DFT results

crystal; symmetry; theory; result
anti-CdI2-type dititanium oxide; -; r²SCAN; "resistivity at 300 K of a square wire 8 nm wide in r2SCAN, with any correction for spin-orbit coupling 22.6 μΩ cm; Drude lifetime of the electrons at 300 K in r2SCAN, with any correction for spin-orbit coupling 17.4 fs; phonon-limited resistivity at 77 K by Ziman's formula in r2SCAN, with any correction for spin-orbit coupling 1.15 μΩ cm; plasma energy in r2SCAN, with any correction for spin-orbit coupling 3.80 eV; rise of the phonon-limited resistivity with temperature at 300 K in r2SCAN, with any correction for spin-orbit coupling 0.435 % per K; ratio of the highest to the lowest resistivity by direction 2.23"
Al3PdCa; I4mm; r²SCAN; "resistivity at 300 K of a square wire 8 nm wide in r2SCAN, with any correction for spin-orbit coupling 21.9 μΩ cm; Drude lifetime of the electrons at 300 K in r2SCAN, with any correction for spin-orbit coupling 11.6 fs; phonon-limited resistivity at 77 K by Ziman's formula in r2SCAN, with any correction for spin-orbit coupling 1.70 μΩ cm; plasma energy in r2SCAN, with any correction for spin-orbit coupling 6.03 eV; rise of the phonon-limited resistivity with temperature at 300 K in r2SCAN, with any correction for spin-orbit coupling 0.373 % per K; ratio of the highest to the lowest resistivity by direction in r2SCAN, with any correction for spin-orbit coupling 1.06"
Na2MgIn; F-43m; r²SCAN; "resistivity at 300 K of a square wire 8 nm wide in r2SCAN, with any correction for spin-orbit coupling 34.3 μΩ cm; Drude lifetime of the electrons at 300 K in r2SCAN, with any correction for spin-orbit coupling 13.0 fs; phonon-limited resistivity at 77 K by Ziman's formula in r2SCAN, with any correction for spin-orbit coupling 2.90 μΩ cm; plasma energy in r2SCAN, with any correction for spin-orbit coupling 5.00 eV; rise of the phonon-limited resistivity with temperature at 300 K in r2SCAN, with any correction for spin-orbit coupling 0.350 % per K; ratio of the highest to the lowest resistivity by direction in r2SCAN, with any correction for spin-orbit coupling 1.00"
MgSc2O; R-3m; r²SCAN; "resistivity at 300 K of a square wire 8 nm wide in r2SCAN, with any correction for spin-orbit coupling 66.3 μΩ cm; Drude lifetime of the electrons at 300 K in r2SCAN, with any correction for spin-orbit coupling 10.3 fs; phonon-limited resistivity at 77 K by Ziman's formula in r2SCAN, with any correction for spin-orbit coupling 4.56 μΩ cm; plasma energy in r2SCAN, with any correction for spin-orbit coupling 3.09 eV; rise of the phonon-limited resistivity with temperature at 300 K in r2SCAN, with any correction for spin-orbit coupling 0.406 % per K; ratio of the highest to the lowest resistivity by direction 1.29"
Ag7Na6; R-3m; r²SCAN; "resistivity at 300 K of a square wire 8 nm wide in r2SCAN, with any correction for spin-orbit coupling 19.6 μΩ cm; Drude lifetime of the electrons at 300 K 22.2 fs; phonon-limited resistivity at 77 K by Ziman's formula in r2SCAN, with any correction for spin-orbit coupling 1.50 μΩ cm; plasma energy in r2SCAN 5.53 eV; rise of the phonon-limited resistivity with temperature at 300 K in r2SCAN, with any correction for spin-orbit coupling 0.345 % per K; ratio of the highest to the lowest resistivity by direction in r2SCAN, with any correction for spin-orbit coupling 1.74"
beta-Nb2N; P-31m; r²SCAN; "resistivity at 300 K of a square wire 8 nm wide in r2SCAN, with any correction for spin-orbit coupling 38.2 μΩ cm; Drude lifetime of the electrons at 300 K in r2SCAN, with any correction for spin-orbit coupling 9.9 fs; phonon-limited resistivity at 77 K by Ziman's formula 4.22 μΩ cm; plasma energy in r2SCAN, with any correction for spin-orbit coupling 3.89 eV; rise of the phonon-limited resistivity with temperature at 300 K in r2SCAN, with any correction for spin-orbit coupling 0.385 % per K; ratio of the highest to the lowest resistivity by direction in r2SCAN, with any correction for spin-orbit coupling 1.34"
YSc2O4; Cmcm; r²SCAN; "resistivity at 300 K of a square wire 8 nm wide in r2SCAN, with any correction for spin-orbit coupling 36.1 μΩ cm; Drude lifetime of the electrons at 300 K in r2SCAN, with any correction for spin-orbit coupling 10.6 fs; phonon-limited resistivity at 77 K by Ziman's formula in r2SCAN, with any correction for spin-orbit coupling 4.41 μΩ cm; plasma energy in r2SCAN, with any correction for spin-orbit coupling 2.85 eV; rise of the phonon-limited resistivity with temperature at 300 K in r2SCAN, with any correction for spin-orbit coupling 0.440 % per K; ratio of the highest to the lowest resistivity by direction in r2SCAN, with any correction for spin-orbit coupling 7.23"
Ag3Sr2; Cmcm; r²SCAN; "resistivity at 300 K of a square wire 8 nm wide in r2SCAN, with any correction for spin-orbit coupling 27.6 μΩ cm; Drude lifetime of the electrons at 300 K in r2SCAN, with any correction for spin-orbit coupling 16.8 fs; phonon-limited resistivity at 77 K by Ziman's formula 3.70 μΩ cm; plasma energy in r2SCAN, with any correction for spin-orbit coupling 4.21 eV; rise of the phonon-limited resistivity with temperature at 300 K in r2SCAN, with any correction for spin-orbit coupling 0.340 % per K; ratio of the highest to the lowest resistivity by direction in r2SCAN, with any correction for spin-orbit coupling 1.84"